First-principles data

[PET-OMat-S (machine-learned potential)] monoclinic ordered CdS0.25Se0.75 in Pm, biaxial ε_∥ = +1.6%, (001) plane (remark: without LO-TO splitting): highest phonon wavenumber at q = 0 (without LO–TO splitting) = 239 cm⁻¹
[DD-RSH-CAM] cubic ordered In0.25Al0.75As in P-43m: calculated minimum direct energy gap = 2.143 eV
[HSE06] orthorhombic Ca3Cd2 in Immm: E_form = -0.24 eV atom⁻¹
[HSE12s] cubic MgLaCu2 in Fm-3m, biaxial ε_∥ = +1.2%, (111) plane: electronic DOS in a window of about ±0.2 eV centered on the Fermi energy = 0.782 states/eV per atom, mean Fermi velocity ⟨v_F⟩ = 4.317 10⁵ m/s, average in-plane normal stress (+ tensile, − compressive) = 0.359 GPa
[r2SCAN] wurtzite boron monophosphide, biaxial ε_∥ = +0.5%, (10-10) plane: c = 5.316 Å, density = 2.954 g/cm³, mean nearest-neighbour distance = 1.959 Å, shortest B–neighbor distance in the first coordination shell = 1.959 Å, largest B–ligand distance in the first coordination shell = 1.989 Å, strain component in the direction normal to (10-10) = -0.086 %; vs experiment: unstrained BP (sphalerite, F-43m): density = 2.89 g/cm³ (300 K, pycnometry)
[r2SCAN] BaSr2GaO in P4/mmm: electronic DOS in a window of about ±0.2 eV centered on the Fermi energy = 0.779 states/eV per atom, intraband plasma frequency ω_p (isotropic average) = 2.894 eV, intraband plasma frequency ω_p (E ∥ ab) = 3.072 eV, Drude ħω_p (c-axis component) = 2.501 eV, product of resistivity and electron mean free path, averaged over directions = 22.21 10⁻¹⁶ Ω m², in-plane ρλ product = 19.45 10⁻¹⁶ Ω m²
[PBEsol] cubic AgTeF6 in Fm-3m: volume = 19.7 Å³/atom
[r2SCAN-L] orthorhombic LaAgPt2Al2 in Cccm (remark: doubtful: the cell and its end members may not have kept one structure): formation energy referenced to the P6/mmm phases of LaAg3Al2 and LaPt3Al2 = 21.15 meV atom⁻¹
[PBEsol] triclinic AgZn2I5 in P1, at p = 1.5 GPa: volume = 31.8 Å³/atom
[MACE-MPA-0 (machine-learned potential)] monoclinic Mg2S3O in P21: E_form = -1.11 eV atom⁻¹
[SOGGA] HfCoP in P-62m: electronic DOS in a window of about ±0.2 eV centered on the Fermi energy = 0.575 states/eV per atom
[r2SCAN+D3(BJ)] tetragonal Zn2SnSiN4 in I-4, biaxial ε_∥ = +2%, (001) plane: E(ε) − E(0) = 6.146 meV atom⁻¹, average in-plane normal stress (+ tensile, − compressive) = 4.134 GPa
[LDA] NiRu3 in C2/m (remark: doubtful: it includes the strain energy of another functional's geometry): E_form = 0.17 eV atom⁻¹
[PBEsol] monoclinic Cs3KRb2Au3I3 in Cm: θ_D from elastic constants = 93.07 K
[PBEsol] rhombohedral In6GaAlSb8 in R3m: lowest optical phonon frequency at Γ (imaginary shown as negative) = 18.55 cm⁻¹, orientation-averaged phonon thermal conductivity at 300 K = 8.145 W/m-K, κ_lat ⊥ c at 300 K = 8.673 W/m-K, c-axis phonon thermal conductivity κ_ph at T = 300 K = 7.090 W/m-K, isotopically pure lattice thermal conductivity κ_pure at 300 K, averaged over x, y and z = 8.189 W/m-K
[PBEsol] trigonal Fe2CoIr6 in P-31m: bulk modulus B_0 = 312 GPa
[LAK] cubic Co3Ge in Pm-3m: volume = 12.6 Å³/atom
[r2SCAN+D3(BJ)-ATM] orthorhombic ScIr2CuB2 in Cmmm: electronic DOS in a window of about ±0.2 eV centered on the Fermi energy = 0.471 states/eV per atom
[PBEsol] tetragonal In2GaNSb2 in P-4m2: electronic DOS in a window of about ±0.4 eV centered on the Fermi energy = 0.285 states/eV per atom
[PET-OMAD-S (machine-learned potential)] MgRhZn in Amm2, +1% biaxial strain in the (100) plane: E(ε) − E(0) = 2.004 meV atom⁻¹, average in-plane normal stress (+ tensile, − compressive) = 2.186 GPa
[DD-r2SCANH] tetragonal BaMgBiH in P4/nmm: calculated E_g = 1.56 eV
[HSE06+BSE] monoclinic YDS in C2/m, at the lattice parameters of Sc2Si2O7: refractive index at 589 nm including excitonic effects = 1.863; vs experiment: unstrained Y2Si2O7 (phase not stated): refractive index = 1.738 (at 589 nm, middle principal value)
[PBEsol] tetragonal PbBe4SSe4 in I-4m2: E_form = -0.66 eV atom⁻¹
[r2SCAN+D3(BJ)-ATM] orthorhombic BaSrMgTe3 in Cmcm: m_e* = 0.41 m₀